Computed values

Within r2SCAN, BaP₃ (C2/m) (+1% (100) biaxial strain) is found to have a lattice constant a of 11.67 Å, a lattice constant b of 7.771 Å, a lattice constant c of 4.825 Å, a density of 3.788 g/cm³, a mean distance to the nearest neighbour of 2.451 Å and a shortest distance from P to its first shell of neighbours of 2.183 Å.